DFT results

formula; symmetry; system; functional; remark; E_form [eV atom⁻¹]; experimental value
rhombohedral CNNbTa; R-3m, #166; -; SevenNet-0 (machine-learned potential); -; -0.81; -
monoclinic AgCu2Ru5; Cm, #8; -; PET-OMat-S (machine-learned potential); -; 0.32; -
cubic PtSnSr; P213, #198; -; MACE-MPA-0 (machine-learned potential); -; -0.79; -
orthorhombic Fe3MnNiPd3; Pmm2, #25; -; SevenNet-0 (machine-learned potential); -; -0.03; -
Mg3HgZnTe5; R3m; -; PET-MAD-S 1.6 (machine-learned potential); -; -0.80; -
LiScO2; R-3m; -; SevenNet-l3i5 (machine-learned potential); -; -2.85; -
orthorhombic MnTaV; Imma, #74; -; DFT-PBEsol; -; -0.26; -
tetragonal La4PTe3; I4/mmm, #139; -; DFT (LDA); doubtful: it includes the strain energy of another functional's geometry; -1.57; -
TlPdF3; Pm-3m; -; BLYP; -; -1.57; -
tetragonal Co4Ga3Mo; I4/mmm, #139; -; WC; doubtful: it includes the strain energy of another functional's geometry; -0.22; -
orthorhombic Cu2SnTe3; Imm2, #44; -; MS-PBEl; doubtful: it includes the strain energy of another functional's geometry; -0.12; Cu2SnTe3 (phase not stated): formation enthalpy = -118.7 kJ/mol (298 K, EMF)
Mg2CdZnS4; P3m1; P3m1 order with 30% unlike pairs; DFT-r2SCAN; -; -1.25; -
tetragonal Ba5In; P4/mmm, #123; -; DFT-r2SCAN; -; -0.17; -
Mg5Pd4Co; P4/mmm; -; DFT-r2SCAN; -; -0.51; -
NaHg2InS4; Cm; -; vdW-DF3-opt2; doubtful: it includes the strain energy of another functional's geometry; -0.53; -
NbMoCo3Al3; Pmm2; -; DFT-HSE06; -; -0.26; -
orthorhombic As2In3Sb; Imm2, #44; -; DFT-r2SCAN; -; -0.33; -
cubic Nb6NiPt; Pm-3, #200; -; DFT (LDA); -; -0.25; -
tetragonal C4Fe4U; I4/m, #87; -; SevenNet-l3i5 (machine-learned potential); -; -0.12; -
tetragonal Hg4SSe2Te; I-42m, #121; -; SCAN+rVV10; doubtful: it includes the strain energy of another functional's geometry; -0.15; -
orthorhombic GeSi2W2Zr; Amm2, #38; -; DFT-HSE06; -; 0.07; -
TaRhPtZn; I-4m2; -; DFT-PBEsol; -; -0.61; -
alpha-boron suboxide; -; -; DFT (LDA); doubtful: it includes the strain energy of another functional's geometry; -0.80; -
tetragonal Ba8LaS10Y; P4, #75; -; MACE-MPA-0 (machine-learned potential); -; -2.04; -
Mg6SnO8; Fm-3m; -; MACE-MPA-0 (machine-learned potential); -; -2.57; -
triclinic Ga2HgSSe3; P1, #1; -; PET-OMat-S+D3(BJ) (machine-learned potential); -; -0.52; -
hexagonal Cu3Pd5; P63/mcm, #193; -; DFT (LDA); doubtful: it includes the strain energy of another functional's geometry; 0.08; -
SrAu5Zn; I-4m2; -; PET-MAD-S 1.6 (machine-learned potential); -; -0.45; -
orthorhombic BiIrO8Tl2; Cmmm, #65; -; MACE-MPA-0 (machine-learned potential); -; -0.88; -
U3Os2NiAl3; P-62m; -; DFT-r2SCAN; doubtful; -0.43; -
rhombohedral C4SiTa2V; R3m, #160; -; SevenNet-l3i5 (machine-learned potential); -; -0.23; -
rhombohedral zinc aluminum selenide (ZnAl2Se4); R3m, #160; -; rev-vdW-DF2; -; -0.75; -